crystal, case, functional, remark, result
amorphous SiO2 with 4.1 OH per nm², "C atom (in C6H16NSi; bonded to 2 H, N and C; one of 2 alike) of the adsorbed product of the step O-H* + SiMe3(NEt2) → O-SiMe2(NEt2)* + CH4, coverage 0.69 per nm²", r2SCAN ΔSCF on r2SCAN+rVV10 geometries, "not checked against measurements; one small patch, and a learned potential made the glass; the surface is metastable, as it has a lower form; the product may have lower forms", "core-level C 1s binding-energy shift (relative to C bonded to 2 H, N and C in gaseous SiMe3(NEt2)) -0.05 eV"
hydroxyl-covered monoclinic HfO2(-111) with OH densities of 2.3 nm⁻² (terminal) and 2.3 nm⁻² (bridging), "C atom (bonded to 3 H and Si; one of 3 alike) of intact adsorbed SiMe3F, adsorbate coverage of 0.76 per nm²", r2SCAN ΔSCF on r2SCAN+rVV10 geometries, "not checked against measurements; at best metastable, as a reacted form is lower", core-level C 1s binding-energy shift (relative to C bonded to 3 H and Si in gaseous SiMe3F) -0.09 eV; initial-state part of the C 1s shift (relative to C bonded to 3 H and Si in gaseous SiMe3F) 0.73 eV; final-state (screening) part of the C 1s shift (relative to C bonded to 3 H and Si in gaseous SiMe3F) -0.82 eV
amorphous Al2O3 with 7.2 OH per nm², "C atom (bonded to 3 H and C; one of 9 alike) of intact adsorbed Ta(NtBu)(NEt2)3, coverage 0.45 per nm²", HSE06 ΔSCF on r2SCAN+rVV10 geometries, "not checked against measurements; one small patch, and a learned potential made the glass; the surface is metastable, as it has a lower form; at best metastable, as a reacted form is lower", "core-level C 1s binding-energy shift (relative to C bonded to 3 H and C in gaseous Ta(NtBu)(NEt2)3, a mean over 9 such atoms) -0.47 eV"
1 ML H(fcc)/Ru(0001), "C atom (in a molecule with no bond to the surface; bonded to 3 H and C; one of 3 alike) of intact adsorbed GaEt3, adsorbate coverage of 0.99 per nm²", PBEsol ΔSCF on r2SCAN+rVV10 geometries, not checked against measurements, "C 1s CLS (reference: C bonded to 3 H and C in gas-phase Et3Ga, work function φ of the adsorbate-free surface added) -1.45 eV"